First-principles data

Compound; Symmetry; Functional; Result
PtNi4Ti; F-43m; r²SCAN; "DOS at the Fermi level (SOC included) 0.72 per eV per atom; atomisation energy per atom including spin-orbit effects 5.07 eV atom⁻¹"
Ga2IrCa3; Pnma; r²SCAN; DOS at the Fermi level (SOC included) 0.63 per eV per atom
Sn2InMg2; P4/mbm; r²SCAN; DOS at the Fermi level (SOC included) 0.28 per eV per atom
SnRh5Mg2P2; P4/mbm; r²SCAN; DOS at the Fermi level (SOC included) 0.35 per eV per atom
NiIr5Zn6; Cmmm; r²SCAN; "DOS at the Fermi level (SOC included) 0.55 per eV per atom; atomisation energy per atom including spin-orbit effects 3.96 eV atom⁻¹"
HfTe3; Cmcm; r2SCAN+rVV10; DOS at the Fermi level (SOC included) 0.29 per eV per atom
Sn2Zr6O; P4/mnc; r²SCAN; DOS at the Fermi level (SOC included) 0.54 per eV per atom
SnInO2; R-3m; r²SCAN; DOS at the Fermi level (SOC included) 0.12 per eV per atom
MnPt8; Immm; r²SCAN; "DOS at the Fermi level (SOC included) 1.08 per eV per atom; atomisation energy per atom including spin-orbit effects 5.14 eV atom⁻¹"
Pt2Ca2Sr; P4/mbm; r²SCAN; DOS at the Fermi level (SOC included) 0.20 per eV per atom
TaFe2B; Cmcm; r²SCAN; "DOS at the Fermi level (SOC included) 0.55 per eV per atom; atomisation energy per atom including spin-orbit effects 6.09 eV atom⁻¹"
Au2RhMg; I4/mmm; r²SCAN; DOS at the Fermi level (SOC included) 0.71 per eV per atom
Bi3Pd4Sr2Sb; P-4m2; r2SCAN+rVV10; DOS at the Fermi level (SOC included) 0.45 per eV per atom
AuFeZr3; Fmmm; r²SCAN; DOS at the Fermi level (SOC included) 0.90 per eV per atom
HfTi2C; R-3m; r²SCAN; "DOS at the Fermi level (SOC included) 0.68 per eV per atom; atomisation energy per atom including spin-orbit effects 6.23 eV atom⁻¹"
Sn2Ni2Sr2N; C2/m; r²SCAN; DOS at the Fermi level (SOC included) 0.46 per eV per atom
TiIrCuZn; F-43m; r²SCAN; "DOS at the Fermi level (SOC included) 0.59 per eV per atom; atomisation energy per atom including spin-orbit effects 4.55 eV atom⁻¹"
MnHfAs2; P-6m2; r²SCAN; DOS at the Fermi level (SOC included) 0.49 per eV per atom
Ca2La2PdPt2; C2/m; r²SCAN; DOS at the Fermi level (SOC included) 0.48 per eV per atom
Hf3SnCN; P-3m1; r²SCAN; DOS at the Fermi level (SOC included) 0.19 per eV per atom
Al2PdHf2; P4/mbm; r²SCAN; DOS at the Fermi level (SOC included) 0.34 per eV per atom
PtPd2LaP; P4/nmm; r²SCAN; DOS at the Fermi level (SOC included) 0.39 per eV per atom
ZrInBa2Te5; Cmc21; r2SCAN+rVV10; DOS at the Fermi level (SOC included) 0.20 per eV per atom
Hf4AuC2Bi; P-6m2; r²SCAN; DOS at the Fermi level (SOC included) 0.52 per eV per atom
AlIrU; P-62m; r²SCAN; DOS at the Fermi level (SOC included) 0.62 per eV per atom
NiCoHf4As2; Pm; r²SCAN; DOS at the Fermi level (SOC included) 0.45 per eV per atom
AuSc7S5; Cmcm; r²SCAN; DOS at the Fermi level (SOC included) 0.55 per eV per atom
Al3PtSr; Pnma; r²SCAN; DOS at the Fermi level (SOC included) 0.33 per eV per atom
Mn2Au3; I4/mmm; r²SCAN; DOS at the Fermi level (SOC included) 0.27 per eV per atom
Sn3InPd4La2; P-4m2; r²SCAN; DOS at the Fermi level (SOC included) 0.57 per eV per atom
ZnZr4Hf; P4/mmm; r²SCAN; "DOS at the Fermi level (SOC included) 1.38 per eV per atom; atomisation energy per atom including spin-orbit effects 5.03 eV atom⁻¹"
PuY2CeSe4; P2/m; r²SCAN; DOS at the Fermi level (SOC included) 0.65 per eV per atom